| formula | system | theory | remark | result |
|---|---|---|---|---|
| amorphous 2:1:1 indium-gallium-zinc oxide | In atom (bonded to 6 O; 2.82 Å from the defect) at interstitial H (charge +1; as a hydroxyl; nearest metals Zn at 2.5 Å, Ga at 2.5 Å, In at 2.6 Å, Ga at 2.7 Å and In at 2.8 Å) | DFT (r2SCAN) | such values missed their lab check, which had only other elements; a learned potential made the glass; the sign means little, as η is near 1 | quadrupole coupling C_Q of ¹¹⁵In -101 MHz; field-gradient asymmetry η 0.90 |
| bare (110) face of molybdenum | reaction C4H7O* + H2 → butanal + H* at a full inhibitor layer of butanal (bound by butanal → C4H7O* + ½ H2; 5.9 per nm²), 1.54 nm² cell, gas at 10 Pa | transition-state theory on optB88-vdW//r2SCAN+rVV10 | r2SCAN+rVV10 missed its lab check on layers' densities and losses; the reference surface relaxed to a lower form | Arrhenius activation energy of desorption of the gaseous product (250 °C) 1.68 eV; log10 of the rate constant of desorption of the gaseous product in s⁻¹ (250 °C) 3.1 |